First-principles data

LDA run on wurtzite AlN:Ca (18.8% of cation sites) with compensating N vacancies (6.25% of N sites), zero external stress, random alloy modelled by one Al39Ca9N45 SQS, no domain walls (remark: the same calculation in r2SCAN+rVV10 missed its lab check) finished: piezoelectric constant d33 = 9.6 pm/V, piezoelectric constant d31 = -3.6 pm/V, piezoelectric constant d15 = -3.7 pm/V, piezoelectric constant d33,f of a clamped film (along c) = 6.14 pm/V